Simulation summary

Ti2HfCN2 [P3m1, trigonal] was studied in PET-OMAD-S (machine-learned potential), where its formation energy from the elements equals -1.64 eV/atom.
AlB3N4 [Imm2, orthorhombic] was studied in PET-OMAD-S+D3(BJ) (machine-learned potential), where its mean atomic volume equals 10.2 Å³/atom.
NbWGeSi3 [Cm, monoclinic] (under 4 GPa pressure) was studied in GGA-PBEsol, where its mean atomic volume equals 14.0 Å³/atom.
Within GGA-PBE, aluminium tantalate [C2/m, monoclinic] is found to have a calculated smallest direct gap of 4.582 eV.
In4Ga2As3Sb3 [Amm2] was studied in PBE+D4, where its density of electronic states g(E) within roughly 0.4 eV on either side of the Fermi level equals 0.316 states/eV per atom.
Within revPBE, AgTlSe2 [P3m1, trigonal] is found to have a density of electronic states g(E) within roughly 0.2 eV on either side of the Fermi level of 0.264 states/eV per atom and an average Fermi velocity of 2.619 10⁵ m/s.
Within PBE+D3(BJ), ZrI4 [P2/c] (+1.2% uniaxial strain along [100]) is found to have a longest Zr bond length in the first coordination shell of 3.028 angstrom and a mean strain normal to the load axis of -0.301 %.
Within PET-OMat-S (machine-learned potential), FeCo2Ni [C2/m, monoclinic] (remark: without LO-TO splitting) is found to have a highest-frequency Γ mode without LO–TO splitting of 278 cm⁻¹.